Calculated properties

At the PBE0-D3(BJ)//ωB97X-D3(BJ) level, electron-impact ion-pair formation from gas-phase SiO(OH) yielding SiO⁺ and OH⁻ (remark: not checked against measurements) shows a minimum energy thermochemically required for the reaction at 0 K of 12.53 eV.

According to PBEsol on HSE06 geometries, interstitial H in zinc-blende GaAs in F-43m (charge 0, spin 1/2, about C3v symmetry, nucleus: As with 4 Ga at 2.43 to 2.46 Å, 3.63 Å from the atom with the most spin, mean of 3 alike) (remark: this charge is never the stable one; the isotropic part lacks core polarization; in a test radical the isotropic part was over 25% off the all-electron value) has a ⁷⁵As isotropic hfcc of 57.2 MHz and an axial hyperfine interaction parameter b for ⁷⁵As (where A∥ = a + 2b) of -0.66 MHz.

According to HSE06 hybrid DFT, the complex formed by Ga on a lattice site and a C interstitial in diamond cubic silicon in Fd3̄m, #227 (total spin moment of 0 μB in the +1 charge state and 1 μB in the 0 charge state, with a metastable structure in the +1 charge state) (remark: one charge would lose its carrier to a band) has a configuration coordinate displacement ΔQ for the +1/0 transition of 0.87 amu^½ Å and a ΔR_max between charge states +1 and 0 of 0.07 angstrom.

According to PBE0-D3(BJ)//ωB97X-D3(BJ), gaseous Ta(NtBu)(NEt2)3 (name: (tert-butylimido)tris(diethylamido)tantalum (TBTDET)) (remark: not checked against measurements) has an ionisation energy (vertical) of 6.84 eV and a first adiabatic ionization energy of 6.66 eV.